DFT results

Q: What does r2SCAN meta-GGA give for BP (F-43m) with Ge on 3.12% of the P sites (1.3×10²¹ cm⁻³) (periodic array of neutral dopants, at the undoped r2SCAN lattice) (remark: the same calculation in HSE06 missed its lab check)?
A: The relative SOC shift of the hole optical mass in the pristine crystal under equivalent rigid-band hole doping is 1 %.

Task: estimate the DFT (PBEsol) result for Ti diffusion along the coincidence interface of Cu(111) with Ta-terminated WC-type TaN(0001) (4:3 surface unit cells, twist angle 30°, in-plane strain in TaN of -0.6% and -0.6%) (remark: the same calculation in r2SCAN missed its lab check; an idealized interface).
Answer: E(substitutional Ti) − E(most stable Ti state there) 0.00 eV and relative stability of the Ti_Cu–V_Cu pair (energy above the most stable Ti state there) 0.59 eV

Task: estimate the PBEsol ΔSCF on r²SCAN+rVV10 geometries result for a surface Pd atom (bonded to H and 9 Pd; level with the adsorbate-free surface's top heavy atom; one of 3 alike) beside the adsorbed product of the step N2H4 → NHNH2* + H* (N2H4 dissociates at a bond to H) on clean Pd(111) (adsorbate coverage of 0.95 per nm²) (remark: the product may have lower forms).
Answer: EB(Pd 3d5/2) (EF = 0, calibrated to one experimental line) 335.00 eV and Pd 3d5/2 binding energy shift relative to the substrate peak -0.09 eV

Q: What does rev-vdW-DF2 give for the band of the Si-O stretch of OH bonded to Si (mixed with the motion of the slab's own bonds; the higher in wavenumber of 2 such; 2 modes per cell) at the reacting site after the step O-SiMe3* + ZrCl4 → O-ZrCl3* + SiMe3Cl (earlier: SiMe3(NMe2) binds at O-H and loses NMe2 as HNMe2) on α-cristobalite SiO2(101) with 4.9 single silanols per nm² (1.6 nm² cell) (remark: the product may have lower forms)?
A: The average length of the stretching bonds is 1.628 angstrom.